When Ba3Mg2As4 (C2/m) is calculated with r²SCAN+rVV10, the stiffness matrix element C<sub>11</sub> is 93.9 GPa, the stiffness matrix element C<sub>12</sub> is 23.0 GPa, the stiffness matrix element C<sub>13</sub> is 19.1 GPa, the stiffness matrix element C<sub>22</sub> is 82.0 GPa, the stiffness matrix element C<sub>23</sub> is 32.9 GPa and the stiffness matrix element C<sub>33</sub> is 75.0 GPa.
When Sc<sub>4</sub>InN<sub>2</sub>S (P-6m2) is calculated with r2SCAN, the stiffness matrix element C<sub>11</sub> is 245 GPa, the stiffness matrix element C<sub>12</sub> is 68.5 GPa, the stiffness matrix element C<sub>13</sub> is 61.3 GPa, the stiffness matrix element C<sub>33</sub> is 243 GPa and the stiffness matrix element C<sub>44</sub> is 83.4 GPa.
When Mn4CoNi3Ge4 (Pm) is calculated with r2SCAN, the stiffness matrix element C<sub>44</sub> is 56.6 GPa, the stiffness matrix element C<sub>55</sub> is 55.1 GPa, the stiffness matrix element C<sub>66</sub> is 65.8 GPa, the stiffness matrix element C<sub>15</sub> is -0.1 GPa, the stiffness matrix element C<sub>25</sub> is 6.0 GPa and the stiffness matrix element C<sub>35</sub> is 1.0 GPa.
We ran r2SCAN on Nb<sub>7</sub>As<sub>4</sub> (C2/m) and found that its stiffness matrix element C<sub>44</sub> is 111 GPa, its stiffness matrix element C<sub>55</sub> is 98.5 GPa, its stiffness matrix element C<sub>66</sub> is 112 GPa, its stiffness matrix element C<sub>15</sub> is -0.7 GPa, its stiffness matrix element C<sub>25</sub> is 8.9 GPa and its stiffness matrix element C<sub>35</sub> is 5.1 GPa.